DFT results

| Compound | Space group | Case | Method | Remark | Result |
|---|---|---|---|---|---|
| Mn2Ga2Si | - | (0001) film, about 10 Å thick (on the ordered crystal's own axes), with In for the outermost Ga | PBEsol+DMFT | - | largest lasting moment of a d shell in the paramagnet 2.102 μB; largest instantaneous moment of a d shell 2.672 μB |
| K₂MnCl₄Br₂ (1 0 1) surface | I4/mmm | slab thickness = 17.0 Å | PBEsol+DMFT | - | calculated band gap 1.43 eV |
| half-Heusler HfRuSb (1 1 0) surface | - | slab thickness = 8.8 Å | TM | doubtful: it includes the strain energy of another functional's geometry | surface energy 1.78 J/m2 |
| ZrSnS₂Te₂ | P3m1 | Ga-on-Sn substitution (next to 6 S), substitution level 1/8 | r2SCAN+rVV10 | - | density of states within about 0.4 eV of the Fermi level 0.277 states/eV per atom |
| Hf₂S | P6₃/mmc | Au-on-Hf substitution, substitution level 1/16 | LDA | - | density of states within about 0.4 eV of the Fermi level 0.483 states/eV per atom |
| V₂AuS₄ (1 1 0) surface | Imm2 | slab thickness = 12.3 Å | HSE12s | - | ionization energy 5.35 eV |
| Ba₂CaCu₂ZnO₆ (1 0 1) surface | P4/mmm | slab thickness = 3.7 Å | GGA-PBEsol | - | work function 3.87 eV |
| YV4Cu3O12 | Im-3 | neutral Cu vacancy, 40-atom cell, from the pure elements | GGA-PBEsol | doubtful | formation energy -0.21 eV |